DFT results

1. alpha-cristobalite-like CO2, -2.4% biaxial strain in the (001) plane: HSE06@PBE computed minimum direct band gap 9.238 eV
2. SnSiO4 in Pmmm, at 5 GPa: r2SCAN mean atomic volume 9.9 Å³ per atom
3. cubic BaSnO3 in Pm-3m, +1.2% biaxial strain in the (110) plane: PET-OMAD-S (machine-learned potential) (remark: without LO-TO splitting) highest phonon wavenumber at q = 0 (without LO–TO splitting) 597 cm⁻¹ [measured: BaSnO3 (cubic perovskite, Pm-3m): highest zone-centre phonon 723 cm⁻¹ (single crystal, LO3 mode, flux-grown, far-IR spectroscopy)]
4. ZnHgSeTe in Pmm2, -1% biaxial strain in the (100) plane: Stillinger-Weber (force field) E(ε) − E(0) 1.318 meV atom⁻¹, average in-plane stress (σxx + σyy)/2 (tensile > 0) -0.749 GPa
5. L11 NiCu, +3% uniaxial strain along [0001], other dimensions held: PBEsol avg. Fermi velocity vF 3.510 10⁵ m/s, largest atomic spin magnetic moment 0.154 μB, E(ε) − E(0) 9.593 meV atom⁻¹, stress along the uniaxial loading direction (positive for tension) 9.508 GPa
6. MnNi2Si in P4/mmm: PBEsol (remark: doubtful: the average over energy may be far from the value at the Fermi level itself, and can even change the other way) density of states within about 0.4 eV of the Fermi energy 0.676 states/eV per atom
7. ZrSi3O8 in C222: MACE-MPA-0 (machine-learned potential) mean atomic volume 10.2 Å³ per atom
8. SnGeSTe in R3m, +1.12% shear strain between [1-100] and [0001]: rev-vdW-DF2 computed band gap 0.31 eV
9. VFeBi in F-43m: PBEsol formation energy per atom 0.13 eV/atom
10. Mg2Cd2SSeTe2 in Pmm2, +1% biaxial strain in the (001) plane, other dimensions held: PBEsol directional harmonic mean hole mass ⟨1/mh*⟩⁻¹ 0.291 mₑ
11. LiCoF4 in P2_1/c, -1% uniaxial strain along [100]: r2SCAN (remark: not the ground state) wavenumber of the lowest-lying optical phonon at the Brillouin zone centre (negative if imaginary) 63.51 cm⁻¹
12. cubic CsPbI3: HSE06@PBE computed band gap 1.96 eV
13. Li2TiWO6 in P4/m: r2SCAN formation energy per atom -2.57 eV/atom
14. Hf2SiN4 in Cc: MACE-MPA-0 (machine-learned potential) (remark: without LO-TO splitting) highest phonon wavenumber at q = 0 (without LO–TO splitting) 778 cm⁻¹
15. HfZrCl8 in P2, +2% biaxial strain in the (100) plane, other dimensions held: PBE+D3(BJ) (remark: doubtful) directional harmonic mean hole mass ⟨1/mh*⟩⁻¹ 2.279 mₑ
16. ZrTiO4 in I-4m2, -3% biaxial strain in the (001) plane: LDA mean atomic volume 12.3 Å³ per atom
17. Zr2TiCrN4 in P2/m: PET-OMat-S (machine-learned potential) G_Hill 117.7 GPa, isotropic Young's modulus in the Voigt–Reuss–Hill (VRH) scheme 300.1 GPa, max. Γ phonon freq. (computed cell) 541.0 cm⁻¹, Poisson's ratio (Voigt–Reuss–Hill average) 0.275, isotropic aggregate VP 7.598 km/s, polycrystalline transverse sound velocity 4.235 km/s
18. Hf2TiNbN4 in Cmmm, -0.5% biaxial strain in the (001) plane: PBEsol density of states within about 0.2 eV of the Fermi energy 0.400 states/eV per atom, E(ε) − E(0) 1.118 meV atom⁻¹, average in-plane stress (σxx + σyy)/2 (tensile > 0) -2.955 GPa
19. MoCoNi2 in F-43m: PBEsol (remark: doubtful) magnetic moment per atom 0.14 μ_B/atom
20. TaAl in P-6m2: PET-OMat-S (machine-learned potential) formation energy per atom -0.17 eV/atom [measured: TaAl (phase not stated): formation enthalpy -19.2 kcal/mol (298 K)]
21. SnPtSe4, sheet, +0.5% biaxial strain in its plane: PBEsol wavenumber of the lowest-lying optical phonon at the Brillouin zone centre (negative if imaginary) 78.08 cm⁻¹
22. CuAu-type NaBi: SCAN computed band gap 0.00 eV [measured: band gap 0 eV (L1_0, a metal, no gap)]
23. GaAl2 in P-3m1, -1.2% biaxial strain in the (0001) plane: r2SCAN (remark: doubtful: the k-mesh, or the interpolation on it, may be too coarse) mean atomic volume 15.9 Å³ per atom
24. L12 NbRu3: MACE-MPA-0 (machine-learned potential) G_Hill 98.32 GPa, isotropic Young's modulus in the Voigt–Reuss–Hill (VRH) scheme 260.5 GPa, elastic stiffness c11 343.3 GPa, elastic stiffness c12 200.2 GPa, elastic stiffness c44 121.7 GPa, Poisson's ratio (Voigt–Reuss–Hill average) 0.325